{"formula": "Ba2TiPbO6", "sg": "P4/mmm", "xc": "MACE-MPA-0 (machine-learned potential)", "compression modulus [GPa]": 123}
{"formula": "Sn2GePb", "sg": "R3m", "xc": "PET-MAD-S 1.6 (machine-learned potential)", "frequency of the lowest Γ-point optical mode (negative values denote imaginary frequencies) [cm-1]": 29.98}